{"formula": "Al1 Co2 Cu1 Ga1 Ti1", "sg": "Pmm2, no. 25", "case": "1 + 1 superlattice", "xc": "PET-OMat-S (machine-learned potential)", "E_f [eV per atom]": -0.35}